* YMnW₂O₈ (P1̄, No. 2): r2SCAN+U band gap pressure coefficient -17.8 meV/GPa, calculated slope of E_g versus the natural logarithm of volume 2.37 eV, calculated direct-gap volume deformation potential a_V 2.40 eV, d(log moment)/d(log volume) 0.10, bulk modulus B 134 GPa
* PdAu₄Sn (C2/m, No. 12): r2SCAN (remark: metallic, and in good metals electrons carry most of the heat) B/G 7.10, longitudinal wave speed c_L 3.20 km/s, sound velocity v_T (shear mode) 1.10 km/s, mean acoustic wave velocity 1.25 km/s, Debye temperature (Θ_D) 143 K, κ_ph,min 0.44 W/(m K)
* Sc₂HfAs₃ (I4/mmm, No. 139): r2SCAN real dielectric function ε_1(633 nm) 8.0, Im(ε) at 633 nm 10
* Ba₂CuAuN (P4/mmm, No. 123): r2SCAN+rVV10 ω_p 3.85 eV, √⟨v_F²⟩ 4.63 ×10⁵ m/s, ρ_0λ product 17.2 ×10⁻¹⁶ Ω m², minimum plasma frequency 3.46 eV, ω_p,max 4.52 eV, electrical resistivity times electron mean free path (ρ·λ) for transport along the best axis 12.0 ×10⁻¹⁶ Ω m²
* ZrMnFeP₂ (I4̄m2, No. 119): r2SCAN G-modulus 123 GPa, tensile modulus 310 GPa, ν 0.26, D_calc 6.81 g/cm^3, bulk modulus B 213 GPa, elastic anisotropy index Aᵁ 0.04
* C₁₂H₂₄CuN₁₀O₈ (P1̄, No. 2): r2SCAN+rVV10 convex hull distance ΔE_hull 197 meV atom⁻¹, cohesive energy (E_coh) 4.45 eV per atom, D_calc 1.72 g/cm^3
* Hf2NbB2 (P4/mbm): r2SCAN bulk modulus K 190 GPa
* Lu₃B₅O₁₂ (Pmna, No. 53): r2SCAN shortest B–O bond length 1.40 Å, shortest Lu–O bond length 2.16 Å
* Sr3ScZn4 (P4/mmm): r2SCAN (remark: metallic, and in good metals electrons carry most of the heat) B/G 1.57, longitudinal wave speed c_L 3.84 km/s, sound velocity v_T (shear mode) 2.25 km/s, mean acoustic wave velocity 2.50 km/s, Debye temperature (Θ_D) 251 K, κ_ph,min 0.53 W/(m K)
* CeNiP (P6₃/mmc, No. 194): r2SCAN (remark: metallic, and in good metals electrons carry most of the heat) B/G 1.68, longitudinal wave speed c_L 5.21 km/s, sound velocity v_T (shear mode) 3.00 km/s, mean acoustic wave velocity 3.33 km/s, Debye temperature (Θ_D) 378 K, κ_ph,min 0.91 W/(m K)
* FrAuSiS₃ (C2/m, No. 12): r2SCAN+rVV10 average Fr Bader charge 0.85 e, average Au Bader charge 0.03 e, average Si Bader charge 2.68 e, average S Bader charge -1.19 e
* Ca₃Fe₂W₂O₁₂ (Pm, No. 6): r2SCAN+U average volume per atom 12 Å^3/atom
* SrPtBi (P6̄m2, No. 187): r2SCAN+rVV10 interband ε_2 at 3 eV 13, interband ε_2 at 5 eV 5.0
* Sc2Zr (C2/c): r2SCAN magnitude of the Zr quadrupole coupling constant 16.4 MHz, highest nuclear quadrupole resonance frequency of zirconium 4.71 MHz
* Cu₂HfTeSeS (C2/m, No. 12): r2SCAN electric field gradient (EFG) V_zz at hafnium nuclei 11.6 ×10²¹ V/m², η_Q(Hf) 0.44, magnitude of the Hf quadrupole coupling constant 948 MHz, highest nuclear quadrupole resonance frequency of hafnium 199 MHz, electric field gradient (EFG) V_zz at tellurium nuclei -10.9 ×10²¹ V/m², η_Q(Te) 0.48
* CuGe₂As₃ (Imm2, No. 44): r2SCAN bulk modulus K 72 GPa
* CsRb5Bi2 (P3m1): HSE06 calculated band gap 0.3 eV
* Sc₈GeP₃Te₄ (R3̄m, No. 166): r2SCAN calculated electronic band gap E_g with SOC included 0.00 eV
* CsICl₂ (R3̄m, No. 166): r2SCAN+rVV10 effective mass of electrons 1.20 m0
* AgAsSe2 (R-3m): r2SCAN shifted to the HSE06 gap calculated absorption threshold measured from the band-gap energy 0.85 eV, threshold energy for direct absorption of 10 per micrometer 1.44 eV, absorption coefficient at 589 nm from direct transitions 72 per μm, η_max of an ideal 0.5 μm thick solar cell (direct transitions only) 4.3 %
* LiAg2(BF4)F2 (P1): r2SCAN calculated minimum direct band gap 2.20 eV
* HgBr (I4/mmm, No. 139): HSE06 calculated band gap 2.7 eV
* La₂NiSn₃ (Cm, No. 8): r2SCAN average La Bader charge 1.32 e, average Ni Bader charge -0.69 e, average Sn Bader charge -0.65 e
* Rh₂InSi (Cmcm, No. 63): r2SCAN electron occupation of the 3p subshell per silicon atom 2.5, occupied Si 3p band centre relative to E_F -4.74 eV
* Sc₂Rh₅P₂ (P4/mmm, No. 123): r2SCAN ω_p 3.49 eV, √⟨v_F²⟩ 4.19 ×10⁵ m/s, ρ_0λ product 18.3 ×10⁻¹⁶ Ω m², minimum plasma frequency 3.31 eV, ω_p,max 3.57 eV, electrical resistivity times electron mean free path (ρ·λ) for transport along the best axis 17.0 ×10⁻¹⁶ Ω m²
* Sr2RhIr3Sb4 (P-4m2): r2SCAN E_form -0.6 eV per atom
* Ba2S3 (I41md): r2SCAN+rVV10 shifted to the HSE06 gap refractive index for 589 nm light polarised normal to the c axis 2.33, refractive index at 589 nm for light polarized along c 2.24
* C18H14N4 (P-1): r2SCAN+rVV10 G-modulus 6.3 GPa, tensile modulus 16.6 GPa, ν 0.31, D_calc 1.39 g/cm^3, bulk modulus B 11.8 GPa, elastic anisotropy index Aᵁ 3.7
* Bi₂ScAlO₆ (P2₁/c, No. 14): r2SCAN electron effective mass m_e* at 4° from the (001) normal 0.47 m0, electron effective mass along [010] 0.65 m0, electron effective mass in a direction tilted 4 degrees from the a axis 1.1 m0
* K₂ReBr₄F₂ (C2/m, No. 12): r2SCAN+rVV10 E_form -1.7 eV per atom
* Sr₂Pd₃AgGe₄ (P4̄m2, No. 115): r2SCAN real dielectric function ε_1(633 nm) -11, Im(ε) at 633 nm 10
* BaPtZn (P6₃/mmc, No. 194): r2SCAN average Ba Bader charge 1.27 e, average Pt Bader charge -1.36 e, average Zn Bader charge 0.08 e